DFT results

[HSE06 ΔSCF on r2SCAN+rVV10 geometries] α-cristobalite SiO2(101) with 2.4 OSiMe3 and 2.4 OH per nm², C atom (in a molecule with no bond to the surface; bonded to 3 H and O; one of 3 alike) of intact adsorbed SiPh(OMe)3, coverage 0.61 per nm² (remark: its lab check passed, but had no case like this; one of several forms of this termination): C 1s binding energy (referenced to the vacuum level of the adsorbate-free surface, calibrated to one measured line) = 291.41 eV
[HSE06 ΔSCF on r2SCAN+rVV10 geometries] amorphous HfO2 surface with OH at an areal density of 6.7 nm⁻², C atom (in a molecule with no bond to the surface; bonded to H and 2 C; one of 2 alike) of intact adsorbed pyrrole, adsorption density 0.84 nm⁻² (remark: its lab check passed, but had no case like this; one small patch, and a learned potential made the glass): C 1s binding energy (referenced to the vacuum level of the adsorbate-free surface, calibrated to one measured line) = 289.13 eV